Calculated properties

With harmonic transition-state theory on rev-vdW-DF2, we obtain for the step from cyclo[C(C(C)(CH₃))CHCC(CH₂)CHCH]* and O* (initial state) to cyclo[C(C(C)(CH₃))CCC(CH₂)CHCH]* and OH* (final state) on the Ru(0001) facet (remark: this method missed its lab check on barriers; the barrier may be too low, as DFT didn't follow the whole path) a lg(k_f/s⁻¹) at 200 °C, site-normalised, unit coverages of -5.2, a lg(k_f/s⁻¹) at 300 °C, site-normalised, unit coverages of -1.9, a lg(k_f/s⁻¹) at 400 °C, site-normalised, unit coverages of 0.4 and a log10 of the site-normalized backward rate constant in s⁻¹ at unit coverages, 300 °C of 6.2.